LAK with a full core hole on r2SCAN geometries predicts that an O atom (neighbours Zn at 1.94 Å (which has 4 O), Zn at 1.96 Å (4 O), Zn at 1.99 Å (4 O), Zn at 2.00 Å (4 O)) in non-crystalline In–Ga–Zn oxide with [In]:[Ga]:[Zn] = 5:1:6 (quenched structure 6, no defects, broadening of 1 eV, energy axis shifted so the ZnO peak matches experiment) (remark: such values missed their lab check; a learned potential made the glass) has a photon energy at which the O K-edge absorption cross section first reaches 0.25 Mb of 532.13 eV, an O K-edge absorption centroid position in the 528–548 eV window of 538.45 eV, an energy of the 1st of 3 peaks in the oxygen K-edge X-ray absorption spectrum of 534.9 eV, an E_peak (O K-edge XAS, 2nd of 3 peaks) of 537.3 eV and an O K-edge XANES peak position (peak 3 of 3) of 541.5 eV.
r2SCAN meta-GGA predicts that the Σ3 (111)[1-10] symmetric tilt grain boundary in CsCl-type RhAl (uniaxial strain normal to the GB at 0 K (transverse lattice clamped), 28-site supercell, 4.2 Å minimum lateral extent, 12 Å between boundaries, 450 eV cutoff, strain measured from the clean bicrystal) (remark: not fully relaxed) has a distance from the center of the largest void to the nearest nucleus at 18% strain of 3.1 angstrom and a largest lateral relative displacement of neighbouring atom pairs at 18% strain of 2.2 angstrom.
rev-vdW-DF2 gives Ir(hfac)(CO)2* → Ir(hfac)(CO)* + CO* on Ir(211) + 2.2 Si/nm² (1.82 nm² cell, hfac: hexafluoroacetylacetonate) (remark: this method missed its lab check on clean surfaces' barriers; it binds differently on the clean surface) a ΔΔE_TS (covered − clean, each vs. gas phase) of 0.82 eV.
r2SCAN meta-GGA predicts that the Ir_Zr defect in baddeleyite (ZrO2) (total spin moment of 4 μB in the +3 charge state and 3 μB in the +2 charge state) (remark: the spin is unsure; one charge would lose its carrier to a band; such energies were too low in their lab check) has a vertical emission energy for radiative capture of an electron by the defect in charge state +3 of 3.52 eV.